crystal; symmetry; system; method; remark; result
YCuPdIn; F-43m; -; LDA; -; "electronic density of states near the Fermi level (within about 0.2 eV) 0.573 states/eV per atom; average Fermi velocity 5.472 10⁵ m/s"
ScZrP; P4/nmm; on the lattice of ScTiP; WC; -; electronic density of states near the Fermi level (within about 0.2 eV) 0.765 states/eV per atom
Heusler HfPd2In; -; -; HISS; -; "electronic density of states near the Fermi level (within about 0.2 eV) 0.426 states/eV per atom; average Fermi velocity 6.017 10⁵ m/s; VRH shear modulus G 48.28 GPa; Hill-averaged Young's modulus 131.6 GPa; c11 192.4 GPa; c12 144.3 GPa"
dinickel boride (Ni2B); I4/mcm; external pressure of 4.5 GPa; r²SCAN; -; electronic density of states near the Fermi level (within about 0.2 eV) 0.571 states/eV per atom
RuRh3; Pmmm; -; optB86b-vdW; -; "electronic density of states near the Fermi level (within about 0.2 eV) 1.141 states/eV per atom; average Fermi velocity 4.528 10⁵ m/s"
TlCu2Bi; Pmmn; -; r²SCAN; -; electronic density of states near the Fermi level (within about 0.2 eV) 0.354 states/eV per atom
ScIrGa2; Cmcm; under uniaxial strain of +3% in the [010] direction, other dimensions fixed; vdW-DF2; doubtful: it relaxed to a cell whose proportions differ from the given one's by over 8%; "electronic density of states near the Fermi level (within about 0.2 eV) 0.717 states/eV per atom; total energy per atom referenced to zero strain 6.809 meV per atom; uniaxial tensile stress (negative in compression) 3.927 GPa"
Mg2PdAg; P4/mmm; -; r²SCAN; -; "electronic density of states near the Fermi level (within about 0.2 eV) 0.328 states/eV per atom; VRH shear modulus G 31.96 GPa; Hill-averaged Young's modulus 85.12 GPa; c11 105.7 GPa; c12 76.10 GPa; c13 74.95 GPa"
Zn2Al; I4/mmm; -; r²SCAN; -; "electronic density of states near the Fermi level (within about 0.2 eV) 0.235 states/eV per atom; average Fermi velocity 14.65 10⁵ m/s"
NiCuBi2; P-3m1; -; HISS; -; "electronic density of states near the Fermi level (within about 0.2 eV) 0.290 states/eV per atom; average Fermi velocity 9.956 10⁵ m/s; VRH shear modulus G 35.04 GPa; Hill-averaged Young's modulus 92.59 GPa; c11 136.1 GPa; c12 72.36 GPa"
ZrNbS3Te; P3m1; -; r²SCAN+rVV10+SOC; -; electronic density of states near the Fermi level (within about 0.2 eV) 0.546 states/eV per atom
α-iron disilicide; -; [001] axis strained uniaxially by +1%; LDA; -; "electronic density of states near the Fermi level (within about 0.2 eV) 0.388 states/eV per atom; average Fermi velocity 2.560 10⁵ m/s; total energy per atom referenced to zero strain 1.654 meV per atom; uniaxial tensile stress (negative in compression) 4.400 GPa"
Mo2CuRh; P4/mmm; -; optB88-vdW; -; "electronic density of states near the Fermi level (within about 0.2 eV) 1.057 states/eV per atom; average Fermi velocity 3.470 10⁵ m/s"
β-zirconium monosilicide; -; [010] axis strained uniaxially by -1.2%; HSE06; -; "electronic density of states near the Fermi level (within about 0.2 eV) 0.211 states/eV per atom; total energy per atom referenced to zero strain 2.684 meV per atom; uniaxial tensile stress (negative in compression) -4.144 GPa"
titanium monoaluminide (TiAl); P21/m; -; r²SCAN+rVV10+SOC; -; electronic density of states near the Fermi level (within about 0.2 eV) 0.911 states/eV per atom
Zr5TaIr2; P-4m2; -; AM05; -; electronic density of states near the Fermi level (within about 0.2 eV) 1.121 states/eV per atom
WPtAg; P4/nmm; -; BLYP; -; electronic density of states near the Fermi level (within about 0.2 eV) 0.457 states/eV per atom
CdZr3N; Pmmm; same cell size and shape as MgZr3N; GAM; -; electronic density of states near the Fermi level (within about 0.2 eV) 0.624 states/eV per atom
δ-Al3Ni2; -; [11-20] axis strained uniaxially by -2%; HSE06; -; "electronic density of states near the Fermi level (within about 0.2 eV) 0.204 states/eV per atom; total energy per atom referenced to zero strain 3.693 meV per atom; uniaxial tensile stress (negative in compression) -4.496 GPa"
NbCoNiAl; F-43m; +2% uniaxial strain along [111]; PBEsol; -; "electronic density of states near the Fermi level (within about 0.2 eV) 1.001 states/eV per atom; average Fermi velocity 2.090 10⁵ m/s; maximum spin magnetic moment on a single atom 0.000 μB; total energy per atom referenced to zero strain 1.541 meV per atom; uniaxial tensile stress (negative in compression) 1.666 GPa; spin polarization P close to the Fermi level -25.90 %"
Ta2AlC MAX phase; P63/mmc; -3% biaxial strain in the (11-20) plane, other dimensions held; MS-PBEl; -; "electronic density of states near the Fermi level (within about 0.2 eV) 0.299 states/eV per atom; total energy per atom referenced to zero strain 41.61 meV per atom; mean biaxial stress (tension positive) -16.40 GPa"
W3VCN; Imm2; +3% biaxial strain in the (010) plane, other dimensions held; optB86b-vdW; -; electronic density of states near the Fermi level (within about 0.2 eV) 0.446 states/eV per atom
Cd2SSe; I41/amd; -0.75% (001) biaxial strain; PBEsol; -; "electronic density of states near the Fermi level (within about 0.2 eV) 0.231 states/eV per atom; total energy per atom referenced to zero strain 1.066 meV per atom; mean biaxial stress (tension positive) -1.124 GPa"
TiNbRu3Ag; Amm2; -; PBEsol; -; "electronic density of states near the Fermi level (within about 0.2 eV) 0.607 states/eV per atom; VRH shear modulus G 78.84 GPa; Hill-averaged Young's modulus 212.7 GPa; νH 0.349; vL (polycrystal) 5.728 km/s; polycrystalline transverse sound velocity 2.760 km/s"
LaAuAs; P63/mmc; -; HSE06; -; "electronic density of states near the Fermi level (within about 0.2 eV) 0.606 states/eV per atom; VRH shear modulus G 46.95 GPa; Hill-averaged Young's modulus 120.1 GPa; c11 177.7 GPa; c12 81.37 GPa; c13 53.66 GPa"
Co3Al2Ge; Cmmm; -; r²SCAN; -; "electronic density of states near the Fermi level (within about 0.2 eV) 0.315 states/eV per atom; spin polarization P close to the Fermi level 41.18 %; maximum spin magnetic moment on a single atom 0.681 μB"
TiTaPtAl5; P4/mmm; -; HSE06; -; electronic density of states near the Fermi level (within about 0.2 eV) 0.508 states/eV per atom
Fe2Ni3; I4/mmm; -; BLYP; -; "electronic density of states near the Fermi level (within about 0.2 eV) 0.696 states/eV per atom; spin polarization P close to the Fermi level -53.51 %; maximum spin magnetic moment on a single atom 2.675 μB"
Fe5Li; P4/mmm; -; PBEsol+SOC; -; "electronic density of states near the Fermi level (within about 0.2 eV) 0.831 states/eV per atom; maximum spin magnetic moment on a single atom 2.526 μB; largest single-atom μ_orb (magnitude) 0.056 μB"
MnPd7; Fm-3m; -; r²SCAN; "not the ground state; doubtful: two programs disagree under PBEsol"; "electronic density of states near the Fermi level (within about 0.2 eV) 1.001 states/eV per atom; spin polarization P close to the Fermi level -42.03 %; maximum spin magnetic moment on a single atom 4.364 μB"
Lu2AlSi2; Immm; on the lattice of Hf2AlSi2; r²SCAN+SOC; -; electronic density of states near the Fermi level (within about 0.2 eV) 0.396 states/eV per atom
Ti2Pd3Ag; P4mm; -; LDA; -; electronic density of states near the Fermi level (within about 0.2 eV) 0.444 states/eV per atom